Calculated properties

When AsBiLu$_{2}$ (R-3m, #166) (+1.2% isotropic strain within the (0001) plane) is calculated with HSE06, the computed bandgap is 0.0 eV.

We ran AM05 on Ga$_{2}$Se$_{5}$ (I4/m, #87) and found that its computed bandgap is 1.6 eV.

When ordered CaSe$_{0.75}$Te$_{0.25}$ (I4/mmm, #139) is calculated with ωB97X, the computed bandgap is 7.1 eV.

We ran HSE06 on rock-salt tantalum carbide (Fm-3m, #225) (-1.5% (110) biaxial strain, out-of-plane dimension fixed) and found that its computed bandgap is 0.0 eV.

We ran rMGGAC on As$_{4}$BeCdGe$_{2}$ (I-4, #82) (+2% [001] uniaxial strain, lateral dimensions fixed) and found that its computed bandgap is 1.1 eV.

When ordered Sn$_{2}$Se$_{2.5}$S$_{0.5}$ (P2/m, #10) is calculated with HSE06+D3(BJ), the computed bandgap is 0.0 eV.

When HfO$_{4}$Sn (Pmmm, #47) is calculated with HSE06, the computed bandgap is 3.8 eV.

We ran HSE06 on cubic K2LiAlF6 (Fm-3m) and found that its computed bandgap is 10.3 eV.

When Br$_{6}$PRb (C2/m, #12) (-1.5% isotropic strain within the (001) plane) is calculated with HSE06, the computed bandgap is 1.6 eV.

We ran HSE06+D3(BJ) on MgTe (magnesium telluride) (R-3m, #166) (-3% [11-20] uniaxial strain) and found that its computed bandgap is 2.8 eV. Measurements on unstrained MgTe (phase not stated) find a band gap of 3.49 eV.

We ran HSE06 on scheelite lutetium niobate and found that its computed bandgap is 5.5 eV.

When ZrTiTa2Mo6 (Amm2) (-0.5% biaxial strain in the (001) plane) is calculated with r2SCAN, the computed bandgap is 0.0 eV.

When Ag$_{5}$Sr (P6/mmm, #191) (+1.5% isotropic strain within the (11-20) plane) is calculated with LDA, the computed bandgap is 0.0 eV.

When Ag2Fe2SeTe3 (C2) is calculated with HISS (remark: not the ground state), the computed bandgap is 0.0 eV.

When hexagonal gallium(III) sulfide (P6$_{1}$, #169) is calculated with HSEsol, the computed bandgap is 2.8 eV. As measured, Ga2S3 (Cc) has a band gap of 2.8 eV.

We ran HSE06 on CdO (cadmium oxide) (I4/m, #87) (+3.6% [100] uniaxial strain) and found that its computed bandgap is 1.5 eV. When unstrained CdO (phase not stated) is measured, the band gap is 0.84 eV (100 K, indirect, thermoreflectance).

When AuIn$_{2}$Ni (R3m, #160) is calculated with r2SCAN, the computed bandgap is 0.0 eV.

When hexagonal Pd2Ge (P-62m) is calculated with HSE06, the computed bandgap is 0.0 eV.

We ran HSE06 on Al$_{5}$NiSc$_{3}$ (P-62m, #189) and found that its computed bandgap is 0.0 eV.

When Hf$_{2}$Nb$_{3}$Pt (R-3m, #166) is calculated with HSE06, the computed bandgap is 0.0 eV.

We ran PBEsol on LuFCl2 (C2/c) (at 8 GPa) and found that its computed bandgap is 4.8 eV.

When Cl$_{4}$CsH$_{2}$Rb (I422, #97) is calculated with PBEsol, the computed bandgap is 5.4 eV.

When beta-cristobalite silica (I-42d, #122) (applied [110]–[001] shear of +4.5%) is calculated with HSE06, the computed bandgap is 7.5 eV. Experimentally, unstrained SiO2 (quartz, P3121) has a band gap of 9.0 eV (approximate).

We ran HISS on PdPtTa$_{2}$ (Amm2, #38) (lattice fixed to that of Zr$_{2}$PtPd) and found that its computed bandgap is 0.0 eV.